## MgCd$_{2}$Zn$_{3}$O$_{6}$ [Cm]
HSEsol results
remark: doubtful: it includes the strain energy of another functional's geometry
excess enthalpy over a mechanical mixture of R3m MgZnO$_{2}$ and R3m CdZnO$_{2}$: -4.965 meV atom⁻¹